{"formula": "Ga6Ti10C", "sg": "P-31m", "case": "substitutional Ta impurity at the Ti site (site 1 of 3), 3.33% Ta doping", "xc": "GGA-PBEsol", "N(E) within ~0.4 eV of EF [states/eV per atom]": 0.898}
{"formula": "Ir9ZrHf2", "sg": "P4/mmm", "xc": "r²SCAN", "N(E) within ~0.4 eV of EF [states/eV per atom]": 0.708}
{"formula": "CuNiCo10", "sg": "P3m1", "case": "substitutional Ru impurity at the Co site (site 2 of 10), 10% Ru doping", "xc": "LDA", "N(E) within ~0.4 eV of EF [states/eV per atom]": 1.161, "near-EF spin polarization [%]": -25.57, "total magnetization of the cell [Bohr magnetons]": 13.45, "maximum local spin moment [Bohr magnetons]": 1.607}
{"formula": "ZrNbV4", "sg": "F-43m", "xc": "vdW-DF-C09", "N(E) within ~0.4 eV of EF [states/eV per atom]": 1.572}
{"formula": "Cu9HfMg2", "sg": "R-3m", "xc": "BEEF-vdW", "N(E) within ~0.4 eV of EF [states/eV per atom]": 0.484}
{"formula": "LaPt3Al2", "sg": "P6/mmm", "case": "neutral Al vacancy, 36-atom cell", "xc": "HSE", "N(E) within ~0.4 eV of EF [states/eV per atom]": 0.313}
{"formula": "Sn5Cu6Au", "sg": "Pm", "xc": "optB88-vdW", "N(E) within ~0.4 eV of EF [states/eV per atom]": 0.369}
{"formula": "Ni4IrTa", "sg": "F-43m", "xc": "LDA", "N(E) within ~0.4 eV of EF [states/eV per atom]": 1.091}
{"formula": "ZnNi2V", "sg": "P4/mmm", "xc": "OFR2", "N(E) within ~0.4 eV of EF [states/eV per atom]": 0.712}
{"formula": "Ni6VNb", "sg": "P-6m2", "xc": "mBEEF", "N(E) within ~0.4 eV of EF [states/eV per atom]": 0.711, "ΔH_mix relative to VNi3 (P63/mmc) and NbNi3 (P63/mmc) [meV per atom]": 11.87}
{"formula": "Ti5O9", "sg": "P-1", "case": "substitutional As impurity at the O site (site 8 of 9), 1 of 18 replaced", "xc": "vdW-DF2", "N(E) within ~0.4 eV of EF [states/eV per atom]": 0.516, "near-EF spin polarization [%]": 6.88, "total magnetization of the cell [Bohr magnetons]": 0.869, "maximum local spin moment [Bohr magnetons]": 0.295}
{"formula": "Cu4AuCa", "sg": "F-43m", "case": "neutral antisite Ca on the Au sublattice, supercell of 24 atoms", "xc": "MVS", "N(E) within ~0.4 eV of EF [states/eV per atom]": 0.411}
{"formula": "LaCaSe2", "sg": "I41/amd", "xc": "SG4", "N(E) within ~0.4 eV of EF [states/eV per atom]": 0.399}
{"formula": "InPdPtZr", "sg": "F-43m", "case": "substitutional Ge impurity at the In site, 1 of 8 replaced", "xc": "r2SCAN+SOC", "N(E) within ~0.4 eV of EF [states/eV per atom]": 0.516}
{"formula": "Sn2Sc6O", "sg": "Fm-3m", "xc": "HSE", "N(E) within ~0.4 eV of EF [states/eV per atom]": 0.946}
{"formula": "In5ZnCa", "sg": "P4/mmm", "xc": "r²SCAN", "N(E) within ~0.4 eV of EF [states/eV per atom]": 0.390}
{"formula": "LaMg2Si2", "sg": "I4/mmm", "case": "substitutional As impurity at the Si site, 10% As doping", "xc": "SG4", "N(E) within ~0.4 eV of EF [states/eV per atom]": 0.418}
{"formula": "ScYSb2", "sg": "R-3m", "case": "substitutional Ge impurity at the Sb site, 1 of 14 replaced", "xc": "HSE", "N(E) within ~0.4 eV of EF [states/eV per atom]": 0.137}
{"formula": "SrAuP", "sg": "I-4m2", "case": "neutral P-on-Au antisite, 30-atom cell", "xc": "r2SCAN+D3(BJ)-ATM", "N(E) within ~0.4 eV of EF [states/eV per atom]": 0.224}
{"formula": "MoNb2N3", "sg": "P-6m2", "xc": "r2SCAN+SOC", "N(E) within ~0.4 eV of EF [states/eV per atom]": 0.394}
{"formula": "PtMoHf2Si2", "sg": "Pmc21", "xc": "rev-vdW-DF2", "N(E) within ~0.4 eV of EF [states/eV per atom]": 0.676}
{"formula": "CuHf2As4", "sg": "P-4m2", "case": "substitutional Ni impurity at the Cu site, 1 of 4 replaced", "xc": "HSE", "N(E) within ~0.4 eV of EF [states/eV per atom]": 0.192}
{"formula": "WNbSe3Te", "sg": "P3m1", "case": "substitutional As impurity at the Te site (site 2 of 2), 1 of 6 replaced", "xc": "optB88-vdW", "N(E) within ~0.4 eV of EF [states/eV per atom]": 0.569}
{"formula": "full-Heusler SnNi2Hf", "xc": "MS0", "N(E) within ~0.4 eV of EF [states/eV per atom]": 0.488}